Formula	Space group	Theory	Theoretical bandgap energy [eV]
ZrMoSn2S8	C2/m	GAM	0.00